Calculated properties

Mn5FeN2 (manganese iron nitride) in No. 65, (010) face, slab: large by RPBE -> hydrogen adsorption energy calculated with the RPBE functional -0.24 eV, nitrogen adsorption energy calculated with the RPBE functional -0.93 eV, difference in energy of adsorption (H minus N) at the GGA-RPBE level 0.70 eV
Mg2PtSi (magnesium platinum silicide) in No. 194, (0001) face by RPBE -> hydrogen adsorption energy calculated with the RPBE functional -0.39 eV, RPBE-calculated adsorption energy E_ads for CO -0.84 eV, E_ads(H) − E_ads(CO) (RPBE) 0.44 eV
LaSb3S6 in P21/m, (001) surface by RPBE -> hydrogen adsorption energy calculated with the RPBE functional 0.77 eV
CoRu3 intermetallic in No. 194, (0001) face by RPBE -> hydrogen adsorption energy calculated with the RPBE functional -0.54 eV, RPBE-calculated adsorption energy E_ads for OH -0.12 eV, E_ads(H) − E_ads(OH) (RPBE) -0.42 eV
InGa7Sb8 in F-43m, (110) surface by RPBE (remark: relaxed again to a volume 9% larger than its try's) -> hydrogen adsorption energy calculated with the RPBE functional 0.61 eV
V2Ga5 intermetallic in No. 127, (210) face by RPBE -> hydrogen adsorption energy calculated with the RPBE functional -0.52 eV
TiW2Au intermetallic in No. 129, (001) face, slab: large by RPBE -> hydrogen adsorption energy calculated with the RPBE functional 0.16 eV
Ni3Be2 in I4/mmm, (105) surface by RPBE -> hydrogen adsorption energy calculated with the RPBE functional -0.61 eV, RPBE-calculated adsorption energy E_ads for OH -0.65 eV, E_ads(H) − E_ads(OH) (RPBE) 0.04 eV
Bi16Cu4Ni14Mg5Li6 (0001) in No. 166 by RPBE -> hydrogen adsorption energy calculated with the RPBE functional 0.00 eV
Pt6ZnGa5 intermetallic in No. 189, (11-20) face, slab: large by RPBE -> hydrogen adsorption energy calculated with the RPBE functional -0.24 eV, sulfur adsorption energy calculated with the RPBE functional 0.18 eV, difference in energy of adsorption (H minus S) at the GGA-RPBE level -0.42 eV
ScPtP (scandium platinum phosphide) in No. 189, (11-21) face by RPBE -> hydrogen adsorption energy calculated with the RPBE functional -0.31 eV
CaVO2 in R-3m, (10-14) surface by RPBE -> hydrogen adsorption energy calculated with the RPBE functional -0.21 eV